Simulation summary

| Formula | Symmetry | Case | Theory | Remark | Result |
|---|---|---|---|---|---|
| PbO | #87 | Bi substituting for Pb, 1 of 12 replaced | DFT (PBEsol) | doubtful: it includes the strain energy of another functional's geometry | ΔE_sub 0.50 eV |
| Fe5Si2Ge | #139 | - | mBEEF | doubtful: it includes the strain energy of another functional's geometry | E_form -0.22 eV atom⁻¹ |